Computed values

Calculations on trigonal Cd3MgSSe3 (space group P3m1) with PET-MAD-S 1.6 (machine-learned potential) yield an average volume per atom of 27.2 A^3/atom.
With rev-vdW-DF2, we obtain for triclinic C8H6N2O2Se4 (space group P-1) (under biaxial strain of +0.8% in the (100) plane) a hole effective mass (harmonic mean over directions) of 0.491 m0.
With PBEsol, we obtain for tetragonal Au5Zn3 intermetallic (space group P4/mmm) (under biaxial strain of +1.5% in the (001) plane) an average volume per atom of 15.9 A^3/atom.
Calculations on antifluorite Li2Te (space group Fm-3m) with optB88-vdW yield a Voigt–Reuss–Hill shear modulus of 18.93 GPa, a polycrystalline Young's modulus (Hill) of 45.96 GPa, an elastic stiffness constant C11 of 47.53 GPa, an elastic stiffness constant C12 of 16.38 GPa and an elastic stiffness constant C44 of 21.57 GPa.